Calculated properties

Task: estimate the r2SCAN+rVV10 result for the reaction O-Si(OEt)3* + H2O → O-Si(OH)(OEt)2* + EtOH (co-reactant's ligand exchange; following O-H* + Si(OEt)4 → O-Si(OEt)3* + EtOH; the grafted Si is bonded to one O of the surface) on α-cristobalite SiO₂(101) with 4.9 single Si-OH groups per nm² (1.63 nm² cell) (remark: this method missed its lab check on barriers; a higher saddle may lie on the way; the saddle covers only part of the step).
Answer: surface reaction barrier from the adsorbed reactant, E_act 1.24 eV, ΔE‡ measured from the infinitely separated reactants 0.49 eV and ΔE‡_rev (adsorbed products) 0.62 eV

Q: What does rev-vdW-DF2//r2SCAN+rVV10 give for the etch step PF3(g) → F (on 1 Ti) + PF2 (on 1 O and 1 Ti) (PF3 breaking its P-F bond) on (110)-oriented rutile TiO₂ with a bare surface (1.15 nm² cell) (remark: not checked against measurements; sensitive to the slab's thickness)?
A: The forward activation barrier starting from the adsorbed reactant is 0.82 eV, the relative energy of the transition state, with the separated reactants as zero is 0.34 eV, the backward reaction barrier is 1.80 eV and the effective barrier, defined as the largest rise from any state to a later state is 0.82 eV.

Q: What does HSE06-D3(BJ)//r2SCAN+rVV10 give for the reaction MoOCl3* + H2 → MoHCl3(OH)* on amorphous Al2O3 with 7.2 OH per nm², carrying the product of O-H* + MoOCl4 → O-MoOCl3* + HCl (1.11 nm² cell) (remark: not checked against measurements; one patch of a glass that a learned potential made; the slab has a lower form)?
A: The ETS − EIS, with the adsorbed state as initial state (IS) is 2.08 eV, the transition-state level, with the zero of energy at the separated reactants is 1.94 eV and the E(adsorbed products) − E(separated reactants), with the surface annealed is 0.29 eV.

Q: What does RPBE//r2SCAN+rVV10 give for the reaction BH3(g) → BH2* + H* (dissociative adsorption) at the two atoms of the upper terrace's last dimer (bare Si and bare Si) on clean silicon (001) 2×1 surface with SB steps of the rebonded type (4.73 nm² cell) (remark: r2SCAN+rVV10 missed its lab check on barriers; the steps were kept buckled, though a level form with spins is lower in some methods)?
A: The surface reaction barrier from the adsorbed reactant, E_act is 0.10 eV, the ΔE‡ measured from the infinitely separated reactants is -1.55 eV and the backward reaction barrier is 0.03 eV.